Calculated properties

At the r2SCAN+rVV10 level, a two-dimensional structure of Fe3GeTe2 [P63/mmc, no. 194] (1 layer) shows a work function φ of 4.65 eV.

According to DFT-HSE06, the (001) surface of Hf3Cr2N5 [I4/mmm, no. 139] (10.9 Å film) (remark: doubtful: this k-mesh is coarse for a metal) has a work function φ of 1.85 eV.

At the DFT-HSE06 level, the (11-20) surface of SrPdF6 [R-3m, no. 166] (14.5 Å film) shows an average nearest-neighbor distance of 1.991 Å, a height difference between the highest and lowest nuclei in the film of 13.64 Å and a minimum atomic pair distance r_min of 1.886 Å.

According to rVV10, a neutral Ge vacancy defect (VGe) (site 3 of 6) in ordered Sn0.25Ge0.75Se0.875Te0.125 [Pm, no. 6] (32-atom cell, from the pure elements) (remark: doubtful: the cells may differ in a second way, such as a distortion that only some of them made, so their differences needn't come from the stated change) has a defect formation enthalpy ΔH_f of 1.15 eV.